compound, system, functional, remark, Nb 3d core-level binding energy shift relative to substitutional Nb on the Zr site in charge state +1 [eV]
baddeleyite (zirconium(IV) oxide), "pair made of a Nb atom occupying a Zr lattice site and a N atom occupying an O lattice site (Nb_Zr–N_O), charge 0, on the O site with 4 Zr at 2.15 to 2.27 Å, atom: Nb with 1 N at 1.95 Å and 6 O at 1.97 to 2.26 Å, part of the defect", PBEsol ΔSCF on r²SCAN geometries, "such values missed their lab check, which had only other elements", -0.85